Crystal & Space group & Theory & Magnetic moment [μB per atom] \\
\hline
CsNa2H3 & I4/mmm & r2SCAN & 0.0 \\
tetragonal Co4 K3 O8 & P4mm & r²SCAN+U & 0.0 \\
NbI2Cl & P-1 & r²SCAN+D4 & 0.0 \\
orthorhombic Ge1 Hf2 Ir1 & Pmmn & PBE & 0.0 \\